DFT results

r²SCAN and r²SCAN+rVV10 run on Ag₂In₂TeS₃ (C2, No. 5) finished: refractive index for light polarized at θ = 63° from z and φ = 180° from x = 2.696, nb = 2.716, refractive index for light polarized at θ = 27° from z and φ = 0° from x = 2.758
r2SCAN run on double perovskite Sr₂InTaO₆, T/K = 600 finished: phonon frequency below which 50% of the heat is carried = 66 cm^-1, phonon frequency below which 90% of the heat is carried = 329 cm^-1
HSE06 with spin–orbit coupling run on Sr₄MgRe₂O₁₂ (R3̄m, No. 166), valence-band holes finished: thermoelectric power at 900 K and a carrier density of 1e+18 cm⁻³ = 848 uV/K, thermoelectric power at 900 K and a carrier density of 1e+19 cm⁻³ = 650 uV/K, thermoelectric power at 900 K and a carrier density of 1e+20 cm⁻³ = 451 uV/K, thermoelectric power at 900 K and a carrier density of 1e+21 cm⁻³ = 252 uV/K
r2SCAN run on tetragonal lithium ytterbium fluoride finished: magnetization M = 0.17 Bohr magnetons per atom
r2SCAN run on PbBiO(PO₄) (P1̄, No. 2) finished: E_f = -1.93 eV per atom
r2SCAN run on ullmannite-type IrSbSe (P213), at 300 K finished: frequency at 50% cumulative lattice thermal conductivity for 100 nm grains = 75 cm^-1, frequency at 90% cumulative lattice thermal conductivity for 100 nm grains = 135 cm^-1
r2SCAN run on Mg₂GeS₄ (Pnma, No. 62) finished: ε(0) = 9.3
r2SCAN run on Na₃MoO₄F (Pnma, No. 62) finished: frequency of the strongest IR mode = 823 cm^-1, intensity of the strongest IR band = 665 km/mol, sum of IR intensities = 2929 km/mol, max. polar LO freq. = 935 cm^-1